First-principles data

| formula | case | functional | remark | ΔE_B(In 1s, initial state) with respect to the pristine-film In average [eV] | initial-state indium 1s core-electron binding energy minus that of the same atom without the defect [eV] |
|---|---|---|---|---|---|
| amorphous InGaZnO₄ quenched at 270 K/ps | In atom (with a share of the trapped electrons; neighbours O at 2.11, 2.15, 2.17 and 2.18 Å; nearest metal Ga at 3.03 Å; 1.98 Å from the defect) at an O vacancy (charge 0; the missing O was bonded to 2 In and 1 Ga; nearest metals Ga at 1.7 Å, In at 2.0 Å, In at 2.5 Å, Zn at 2.9 Å and In at 3.0 Å) | r²SCAN | not checked against measurements; a learned potential made the glass; with the core hole its sign may differ | 0.29 | 0.14 |